When CuAu(101) in contact with BaO(001) (rock salt structure) is calculated with r2SCAN+rVV10 with HSE06 band edges, the Schottky barrier to the conduction band is 1.93 eV.
We ran r2SCAN+rVV10 with dielectric-dependent hybrid r2SCAN band edges on I-42d AgInS2(101) on I-42d MgGeP2(101) (remark: this method missed its lab check) and found that its valence band offset (AgInS2 relative to MgGeP2) is -0.10 eV and its conduction band offset (AgInS2 relative to MgGeP2) is -0.61 eV.
We ran r2SCAN+rVV10 with HSE06 band edges on InSb(100) on Te(10-10) and found that its valence band offset (InSb relative to Te) is 0.35 eV and its conduction band offset (InSb relative to Te) is 0.02 eV.
When Zn(0001) in contact with TiSi2(111) (C49 structure) is calculated with r2SCAN+rVV10, the work of separation is 1.35 J m-2, the effective work of adhesion min(W_sep, 2γ_metal) is 1.15 J m-2, the Young contact angle θY is 0 ° and the interfacial spacing d is 2.00 angstrom.